| crystal | symmetry | method | remark | formation energy [eV per atom] | lab value |
|---|---|---|---|---|---|
| monoclinic magnesium metaborate | #15 | SevenNet-l3i5 (machine-learned potential) | - | -2.52 | - |
| orthorhombic NbTa2HfC4 | #47 | HSE06 | doubtful: it includes the strain energy of another functional's geometry | -0.82 | - |
| HgMg4Se2Te3 | R3m | r2SCAN | - | -1.00 | - |
| CaZrCo2 | P4/mmm | MACE-MPA-0 (machine-learned potential) | - | -0.03 | - |
| trigonal Cu2YLaO4 | #164 | r2SCAN | - | -2.51 | - |
| orthorhombic BiCs4AsSb4 | #42 | HSE06 | - | -0.42 | - |
| Mg4SSe3 | Cm | MACE-MPA-0 (machine-learned potential) | - | -1.29 | - |
| rhombohedral ScLaSbTe | #160 | MS1 | - | -1.31 | - |
| monoclinic SnPt2SiS2 | #4 | LDA | doubtful: it includes the strain energy of another functional's geometry | -0.74 | - |
| monoclinic ZnPb2SnSeTe3 | #6 | PET-MAD-S 1.6 (machine-learned potential) | - | -0.44 | - |
| monoclinic NbLaBa2O6 | #12 | MACE-MPA-0 (machine-learned potential) | - | -3.13 | - |
| cubic SnZnScMg | #216 | PBEsol | - | -0.27 | - |
| monoclinic PtPdSr2H8 | #12 | HSE06 | - | -0.54 | - |
| monoclinic Y2C3N6 | #12 | PBEsol | - | -0.84 | - |
| rhombohedral Zn3Be2S2Se3 | #160 | r2SCAN | - | -0.91 | - |
| tetragonal Ru2HfZr | #123 | PET-OMat-S (machine-learned potential) | - | -0.72 | - |
| TiMoSSe3 | P3m1 | r2SCAN | doubtful: it includes the strain energy of another functional's geometry | -1.01 | - |
| tetragonal CaBa3H4N4 | #107 | PBEsol | - | -0.68 | - |
| cubic germanium monosulfide | #225 | MACE-MPA-0 (machine-learned potential) | - | -0.20 | GeS (Pnma): formation enthalpy -69 kJ/mol (298 K) |
| tetragonal Ir2RuW | #139 | PBEsol | - | -0.23 | - |
| tetragonal silver aluminum sulfide | #115 | MACE-MPA-0+D3(BJ) (machine-learned potential) | - | -0.79 | - |
| MgScNi4 | F-43m | vdW-DF2 | doubtful: it includes the strain energy of another functional's geometry | -0.42 | - |
| orthorhombic Sn2Au4Mg2CaBa | #21 | PBEsol+D3(BJ) | doubtful: it includes the strain energy of another functional's geometry | -0.60 | - |
| cubic Mo2TaHf | #225 | SevenNet-0 (machine-learned potential) | - | -0.25 | - |